| Formula | Case | Functional | Remark | Layer-resolved defect-induced band shift vs. EF (cation layer 1) [eV] | Layer-resolved defect-induced band shift vs. EF (cation layer 2) [eV] | Layer-resolved defect-induced band shift vs. EF (cation layer 3) [eV] | Layer-resolved defect-induced band shift vs. EF (cation layer 4) [eV] | Layer-resolved defect-induced band shift vs. EF (cation layer 5) [eV] | Layer-resolved defect-induced band shift vs. EF (cation layer 6) [eV] |
|---|---|---|---|---|---|---|---|---|---|
| a shorted capacitor of polar (Pca21) Hf0.5Zr0.5O2 (001) between W(110) electrodes | 8 cation planes thick, ordered alloy, bcc W strained to fit the film, abrupt single-domain model, polarization counted from cubic fluorite, polarized from bottom to top, with one added H atom between cation planes 7 and 8 from the bottom, one per 79 Å², neutral cell, planes counted from the interface that the polarization points away from | r2SCAN+rVV10 | not checked against measurements | -0.03 | -0.08 | -0.12 | -0.16 | -0.21 | -0.26 |
| MFM capacitor at V = 0 (film: Pca21 ZrO2 (111), both electrodes: Ru (0001)) | 6 cation planes thick, hcp Ru strained to fit the film, abrupt single-domain model, polarization counted from cubic fluorite, polarized from bottom to top, with one O vacancy just above cation plane 4 from the bottom (by its place in the cubic fluorite), on a site that is fourfold in the bulk, one per 46 Å², neutral cell, planes counted from the interface that the polarization points away from | r2SCAN+rVV10 | not checked against measurements | -0.01 | -0.05 | -0.11 | 0.11 | -0.08 | -0.02 |